vitreous SrTiO₃, reaction Sr-O + HCl → Sr-Cl + H-O of one molecule with one Sr-O bond, one representative 2.5 Å Sr–O bond, attacked Sr bonded to 8 O, leaving O bonded to 1 Ti and 3 Sr at 94°, 106° and 114° to the bond, product state by r²SCAN+rVV10 (remark: a learned potential made the glass; other bonds change too; the molecule falls apart with no barrier; the attacked bond doesn't fully break) => Bader charge of the attacked Sr 1.59 e, Bader charge of the leaving O -1.32 e, Bader charge of the molecule's Cl -0.78 e, Bader charge of the transferred H 0.60 e